According to r2SCAN, tetragonal CeCoGe3 (cerium cobalt germanide) in I4mm, tetragonal has a DOS within ~0.4 eV of E_F of 1.805 states/eV per atom. At the PBEsol level, orthorhombic Au8Ag3Ga2 intermetallic in Cmmm, orthorhombic shows a DOS within ~0.4 eV of E_F of 0.295 states/eV per atom. At the BEEF-vdW level, a Ni_Ti^{0} center (9-fold site) in monoclinic HfTi2Ni2Si3 (hafnium titanium nickel silicide) in Pm, monoclinic (periodic cell with 32 atoms) shows a DOS within ~0.4 eV of E_F of 0.788 states/eV per atom. According to r²SCAN+SOC, a Va_Si^{0} center (next to 8 Mo, 1 Ta and 1 V) in monoclinic TaVMo8Si6 (tantalum vanadium molybdenum silicide) in C2, monoclinic (periodic cell with 32 atoms) has a DOS within ~0.4 eV of E_F of 0.614 states/eV per atom. According to r2SCAN, a W_Ti center in gamma-CuTi-type TiAg (1 out of 16) has a DOS within ~0.4 eV of E_F of 0.628 states/eV per atom. At the HSEsol level, a B_N center in MAX-phase Zr2InN (1 out of 8) shows a DOS within ~0.4 eV of E_F of 0.319 states/eV per atom. According to r2SCAN, a Br_S center in rhombohedral Ti2InS (titanium indium sulfide) in R-3m, rhombohedral (Br doping level: 25%) has a DOS within ~0.4 eV of E_F of 0.829 states/eV per atom. According to PBEsol, hexagonal Sc3Sn2Si3 (scandium tin silicide) in P-62m, hexagonal has a DOS within ~0.4 eV of E_F of 0.406 states/eV per atom. At the HSE06 level, a Va_Rh^{0} center (4-fold site) in hexagonal LaRh6Si3Sb in P-6m2, hexagonal (periodic cell with 33 atoms) shows a DOS within ~0.4 eV of E_F of 0.307 states/eV per atom. According to PBEsol, tetragonal TaVPd6 intermetallic in P4/mmm, tetragonal has a DOS within ~0.4 eV of E_F of 0.747 states/eV per atom and a maximum local spin moment of 1.987 Bohr magnetons. According to HSE06, a Pt_Rh center (site 2 of 3) in orthorhombic Sr2Rh4NiSb3 (strontium rhodium nickel antimonide) in C222, orthorhombic (1 out of 12) has a DOS within ~0.4 eV of E_F of 0.487 states/eV per atom, a spin polarisation near the Fermi level of -11.19 %, a total spin magnetic moment of the cell of 1.293 Bohr magnetons and a maximum local spin moment of 1.062 Bohr magnetons. At the PBEsol level, a Sn_Ga center in monoclinic GaAl3N3P in Cm, monoclinic (1 out of 4) shows a DOS within ~0.4 eV of E_F of 0.081 states/eV per atom. At the r2SCAN level, an Y_Ni^{0} center in monoclinic Y3Co7Ni2 intermetallic in C2/m, monoclinic (periodic cell with 36 atoms) shows a DOS within ~0.4 eV of E_F of 0.867 states/eV per atom, a spin polarisation near the Fermi level of -52.56 %, a total spin magnetic moment of the cell of 26.78 Bohr magnetons and a maximum local spin moment of 1.698 Bohr magnetons. According to PBEsol, Au substituting for Pd in Sc4RhPd2In in R-3m (1 in 8) has a DOS within ~0.4 eV of E_F of 0.673 states/eV per atom. At the r2SCAN level, an O_N center (next to 6 Ta) in trigonal Ta2Nb2CN3 in P-3m1, trigonal (O doping level: 16.7%) shows a DOS within ~0.4 eV of E_F of 0.374 states/eV per atom. At the HSE06 level, a Cd_Pd center (next to 6 Au and 6 Pd) in monoclinic Pd5Au6 intermetallic in C2/m, monoclinic (1 out of 15) shows a DOS within ~0.4 eV of E_F of 0.336 states/eV per atom. According to PBEsol, hexagonal Mn5Fe intermetallic in P-6m2, hexagonal has a DOS within ~0.4 eV of E_F of 1.096 states/eV per atom and a ΔE_mix vs. P6/mmm Fe and P6/mmm Mn of -21.37 meV per atom. According to HSE12, a Ta_Nb center (site 3 of 3) in trigonal Nb3Si5C8 in P3m1, trigonal (Ta doping level: 16.7%) has a DOS within ~0.4 eV of E_F of 0.211 states/eV per atom. According to HISS, trigonal Ti2HfCN2 in P-3m1, trigonal has a DOS within ~0.4 eV of E_F of 0.252 states/eV per atom. At the r²SCAN+SOC level, a Sc_Al^{0} center in hexagonal Sc3PtGa2Al3 intermetallic in P-62m, hexagonal (periodic cell with 27 atoms) (remark: doubtful: the average over energy may be far from the value at the Fermi level itself, and can even change the other way) shows a DOS within ~0.4 eV of E_F of 0.316 states/eV per atom. According to r2SCAN, an Y_Zr center (12-fold site) in tetragonal Zr5Te4 (zirconium telluride) in I4/m, tetragonal (1 out of 15) has a DOS within ~0.4 eV of E_F of 0.691 states/eV per atom. At the SG4 level, Ag substituting for Rh (next to 8 Cu and 4 Rh) in Rh3Cu4 in I4/mmm (6.67% Ag) shows a DOS within ~0.4 eV of E_F of 0.929 states/eV per atom. At the r2SCAN level, a Si_C center (site 1 of 2) in trigonal Mo2C (molybdenum carbide) in P-31m, trigonal (1 out of 9) shows a DOS within ~0.4 eV of E_F of 0.570 states/eV per atom. At the LDA level, a Mo_Ti center in MAX-phase Ti2GaN (1 out of 16) shows a DOS within ~0.4 eV of E_F of 0.443 states/eV per atom.